DFT results

r2SCAN+rVV10 run on amorphous SiO2 surface with 4.1 OH groups per nm², loss peak (mostly the Si-O stretch of O bonded to Hf and Si) in the infrared difference spectrum (after less before, reacting groups only, field normal to the surface, 20 cm-1 line width) of the step O-H* + (O)2HfCl2* → (O)3HfCl* + HCl (earlier: HfCl4 binds at O-H and loses Cl as HCl, then the grafted group loses Cl as HCl to another O-H), 1.5 nm² cell (remark: not checked against measurements; one small patch, and a learned potential made the glass; the product may have lower forms) finished: IR int. loss (normalized per cell, height-matched single line) = 410 km/mol